Relaxed structures from a DFT study of Si on C's site next to Ti on Si's site in SiC (P63mc); 4H polytype, on the quasi-cubic site of C and the quasi-cubic site of Si

They can include metastable forms, forms that only their symmetry keeps from distorting, and reference structures, such as a clean host or a free molecule. Many lattices were held, and may come from another functional. Learned potentials proposed many of the starting structures, and made any amorphous part.

A supercell with the defect (79 C, 80 Si and 1 Ti atoms, charge +3, net moment 1 μB), relaxed in HSE06:
160
Lattice="-6.1558 10.6622 0 7.6948 -2.6655 -10.0772 -12.3116 -5.3311 0" pbc="T T T"
Si -6.158 -5.332 -10.069
Si -3.083 -5.332 -10.07
Si -7.69 -2.667 -10.071
Si -4.617 -2.665 -10.069
Si -1.542 -2.666 -10.072
Si -6.157 0.001 -10.073
Si -3.082 0 -10.069
Si -10.77 2.665 -10.07
Ti -2.522 5.023 -9.017
C -6.162 -5.339 -8.179
C -3.083 -5.329 -8.18
C -7.696 -2.665 -8.18
C -4.622 -2.662 -8.177
C -1.549 -2.661 -8.181
C 1.521 -2.665 -8.197
C 4.607 -2.698 -8.195
C -9.238 0.006 -8.191
C -6.154 0.011 -8.182
C -3.081 0.014 -8.178
C -0.011 0.006 -8.192
C 3.071 -0.007 -8.191
C -10.778 2.658 -8.183
C -7.695 2.672 -8.194
C -4.6 2.689 -8.202
C -1.561 2.71 -8.205
C 1.536 2.666 -8.194
C -6.162 5.346 -8.199
C -0.041 5.327 -8.204
Si -4.622 -6.225 -7.558
Si -6.16 -3.555 -7.556
Si -3.088 -3.551 -7.556
Si -0.017 -3.546 -7.561
Si -7.698 -0.885 -7.56
Si -4.622 -0.887 -7.556
Si -1.546 -0.885 -7.559
Si 1.533 -0.881 -7.554
Si 4.603 -0.893 -7.557
Si -9.233 1.78 -7.555
Si -6.163 1.79 -7.563
Si 0.015 1.769 -7.559
Si 3.078 1.771 -7.561
Si -7.702 4.444 -7.562
Si 1.558 4.433 -7.56
Si -3.089 1.782 -7.548
Si -4.648 4.47 -7.527
Si -3.12 7.126 -7.518
Si -0.001 7.113 -7.542
Si -1.313 4.316 -7.252
C -7.705 -6.232 -5.669
C -9.246 -3.562 -5.671
C -10.773 -0.886 -5.664
C -7.698 -0.885 -5.668
C -1.54 -0.887 -5.666
C 1.536 -0.897 -5.664
C -12.312 1.766 -5.651
C -9.231 1.779 -5.662
C -6.15 1.792 -5.675
C -3.071 1.79 -5.658
C -0.006 1.774 -5.665
C -10.774 4.437 -5.665
C -7.685 4.445 -5.672
C -4.606 4.45 -5.653
C -6.152 7.105 -5.67
C -6.161 -3.555 -5.644
C -3.086 -3.55 -5.642
C -4.619 -0.887 -5.645
C -3.079 7.096 -5.647
C -1.498 4.421 -5.485
Si -6.166 -5.347 -5.063
Si -7.718 -2.666 -5.068
Si -4.625 -2.662 -5.063
Si -1.527 -2.665 -5.066
Si -6.165 0.021 -5.07
Si -3.071 0.01 -5.059
Si -9.227 5.319 -5.068
Si -12.265 0.017 -4.963
Si -9.23 0.007 -5.039
Si 0.003 -0.006 -5.04
Si 3.072 -0.005 -5.042
Si -1.529 2.622 -4.966
Si -13.848 2.661 -5.03
Si -10.767 2.664 -5.037
Si -7.693 2.671 -5.046
Si -4.614 2.67 -5.036
Si 1.536 2.664 -5.038
Si -6.154 5.336 -5.039
Si -3.081 5.334 -4.999
Si -4.621 7.995 -5.032
C -9.237 -5.335 -3.153
C -7.74 -2.675 -3.181
C -6.167 0.041 -3.182
C -3.069 0.026 -3.167
C -7.691 2.671 -3.155
C -12.334 5.308 -3.172
C -9.211 5.311 -3.176
C -6.146 5.329 -3.154
C -7.663 7.987 -3.175
C -10.786 -2.667 -3.149
C -12.296 0.006 -3.102
C -9.237 0.003 -3.147
C 0.002 -0.002 -3.149
C -13.853 2.656 -3.145
C -10.771 2.663 -3.146
C -4.613 2.667 -3.15
C -1.537 2.653 -3.105
C -3.076 5.327 -3.126
C -4.609 7.991 -3.147
C -4.63 -2.66 -3.047
Si -6.31 -1.69 -2.618
Si -2.956 -1.713 -2.606
Si -10.772 6.081 -2.608
Si -10.772 -4.442 -2.517
Si -7.71 -4.449 -2.53
Si -12.309 -1.777 -2.495
Si -9.266 -1.771 -2.519
Si -13.848 0.888 -2.499
Si -10.764 0.894 -2.494
Si -7.711 0.909 -2.522
Si -4.616 0.901 -2.526
Si -1.52 0.892 -2.498
Si -12.318 3.53 -2.518
Si -9.227 3.534 -2.527
Si -15.385 3.552 -2.517
Si -6.152 3.554 -2.521
Si -3.077 3.552 -2.5
Si -7.675 6.209 -2.542
Si -4.61 6.219 -2.509
Si -6.126 8.889 -2.525
Si -4.675 -2.633 -1.117
C -6.196 -1.753 -0.68
C -10.762 6.211 -0.68
C -9.218 8.88 -0.681
C -10.774 -4.442 -0.621
C -12.312 -1.779 -0.606
C -9.236 -1.777 -0.623
C -13.847 0.892 -0.609
C -10.768 0.894 -0.605
C -7.694 0.888 -0.624
C -4.616 0.883 -0.632
C -1.541 0.877 -0.61
C -9.232 3.549 -0.624
C -6.152 3.549 -0.626
C -15.385 3.555 -0.622
C -12.308 3.561 -0.622
C -3.077 3.552 -0.611
C -13.85 6.223 -0.635
C -7.677 6.21 -0.645
C -4.611 6.219 -0.617
C -6.146 8.886 -0.626
Si -7.712 -2.677 -0.007
Si -6.153 0.018 -0.005
Si -3.086 0.012 -0.006
Si -16.917 2.662 -0.002
Si -7.689 2.662 -0.004
Si -4.615 2.667 -0.001
Si -15.397 5.329 -0.004
Si -12.333 5.33 -0.013
Si -9.195 5.31 -0.042
Si -6.136 5.319 -0.007
Si -7.65 7.973 -0.041

A supercell with the defect (79 C, 80 Si and 1 Ti atoms, charge +3, net moment 3 μB), relaxed in HSE06:
160
Lattice="-6.1558 10.6622 0 7.6948 -2.6655 -10.0772 -12.3116 -5.3311 0" pbc="T T T"
Si -6.154 -5.323 -10.076
Si -3.076 -5.333 -10.074
Si -7.69 -2.663 -10.073
Si -4.617 -2.666 -10.073
Si -1.543 -2.669 -10.075
Si -6.154 0.003 -10.072
Si -3.081 -0.003 -10.073
Si -10.77 2.666 -10.073
Ti -2.48 5.675 -8.949
C -6.167 -5.35 -8.185
C -3.077 -5.336 -8.183
C -7.698 -2.665 -8.182
C -4.628 -2.675 -8.181
C -1.553 -2.67 -8.183
C 4.569 -2.736 -8.216
C 1.493 -2.628 -8.191
C -9.255 0.003 -8.192
C -6.159 0.009 -8.182
C -3.091 -0.01 -8.182
C -0.015 -0.007 -8.195
C 3.066 -0.002 -8.193
C -1.533 2.607 -8.191
C -10.791 2.653 -8.186
C -7.694 2.669 -8.194
C -4.593 2.685 -8.196
C 1.529 2.66 -8.192
C -6.13 5.345 -8.198
C -0.084 5.325 -8.216
Si -4.619 -6.23 -7.56
Si -6.165 -3.56 -7.557
Si -3.092 -3.559 -7.559
Si -0.024 -3.551 -7.557
Si -7.705 -0.885 -7.561
Si -4.63 -0.9 -7.558
Si -1.551 -0.895 -7.56
Si 4.596 -0.89 -7.566
Si -9.237 1.778 -7.558
Si -6.153 1.792 -7.565
Si -3.089 1.755 -7.556
Si 3.077 1.78 -7.56
Si -7.684 4.441 -7.566
Si 1.533 4.428 -7.562
Si 1.517 -0.853 -7.547
Si 0.018 1.742 -7.547
Si -4.569 4.474 -7.546
Si -0.01 7.101 -7.537
Si -1.407 4.25 -7.373
Si -3.181 7.315 -7.374
C -7.705 -6.232 -5.676
C -9.244 -3.558 -5.669
C -10.783 -0.886 -5.67
C -7.702 -0.885 -5.669
C -1.541 -0.888 -5.667
C 1.531 -0.887 -5.657
C -12.323 1.77 -5.653
C -9.235 1.779 -5.665
C -6.15 1.791 -5.676
C -3.078 1.784 -5.667
C -0.004 1.772 -5.657
C -10.774 4.436 -5.668
C -7.681 4.443 -5.676
C -4.602 4.452 -5.66
C -6.15 7.107 -5.667
C -6.162 -3.557 -5.646
C -3.086 -3.555 -5.646
C -4.623 -0.894 -5.646
C -1.521 4.42 -5.57
C -3.09 7.135 -5.572
Si -6.162 -5.346 -5.065
Si -7.714 -2.663 -5.062
Si -4.625 -2.669 -5.062
Si -1.528 -2.667 -5.069
Si -6.166 0.019 -5.072
Si -3.076 0.012 -5.069
Si -9.223 5.315 -5.071
Si -12.291 0.006 -4.998
Si -9.237 0.006 -5.044
Si -0.004 0 -5.035
Si 3.072 0.001 -5.038
Si -1.538 2.631 -4.992
Si -13.836 2.677 -5
Si -10.769 2.663 -5.038
Si -7.692 2.669 -5.049
Si -4.614 2.673 -5.045
Si 1.534 2.666 -5.037
Si -6.148 5.332 -5.045
Si -3.082 5.329 -5.007
Si -4.646 8.017 -4.993
C -9.233 -5.332 -3.15
C -7.726 -2.671 -3.172
C -9.239 0.001 -3.152
C -6.165 0.037 -3.182
C -3.071 0.034 -3.182
C -7.69 2.668 -3.157
C -4.614 2.674 -3.157
C -12.332 5.305 -3.174
C -9.206 5.303 -3.182
C -6.146 5.33 -3.157
C -7.662 7.985 -3.183
C -10.781 -2.666 -3.149
C -12.307 0.003 -3.126
C 0 0 -3.145
C -13.848 2.663 -3.129
C -10.773 2.662 -3.147
C -1.539 2.663 -3.123
C -3.074 5.332 -3.133
C -4.617 8 -3.124
C -4.624 -2.67 -3.045
Si -6.285 -1.692 -2.604
Si -2.957 -1.707 -2.632
Si -10.764 6.064 -2.606
Si -10.771 -4.44 -2.516
Si -7.703 -4.447 -2.524
Si -12.309 -1.774 -2.505
Si -9.259 -1.771 -2.518
Si -13.848 0.887 -2.501
Si -10.77 0.889 -2.507
Si -7.712 0.905 -2.526
Si -4.619 0.909 -2.542
Si -1.522 0.901 -2.515
Si -12.313 3.533 -2.507
Si -9.226 3.531 -2.524
Si -15.384 3.557 -2.507
Si -6.153 3.556 -2.525
Si -3.078 3.557 -2.508
Si -7.678 6.207 -2.542
Si -4.612 6.218 -2.509
Si -6.136 8.893 -2.516
Si -10.801 7.979 -1.103
C -6.157 -1.751 -0.662
C -3.035 -1.753 -0.745
C -10.751 6.203 -0.665
C -10.773 -4.443 -0.62
C -12.307 -1.777 -0.613
C -9.224 -1.779 -0.623
C -13.846 0.893 -0.611
C -10.769 0.89 -0.614
C -7.694 0.887 -0.625
C -4.62 0.903 -0.644
C -1.534 0.891 -0.62
C -15.385 3.557 -0.616
C -12.305 3.565 -0.616
C -9.233 3.555 -0.624
C -6.157 3.553 -0.629
C -3.076 3.557 -0.616
C -13.841 6.225 -0.631
C -7.684 6.208 -0.644
C -4.613 6.219 -0.617
C -6.151 8.888 -0.622
Si -3.085 0.045 -0.055
Si -7.658 7.966 -0.055
Si -7.693 -2.674 -0.002
Si -6.149 0.028 -0.01
Si -16.92 2.663 -0.001
Si -7.694 2.665 -0.008
Si -4.619 2.681 -0.007
Si -15.391 5.331 -0.002
Si -12.317 5.338 0
Si -9.207 5.322 -0.011
Si -6.144 5.322 -0.006
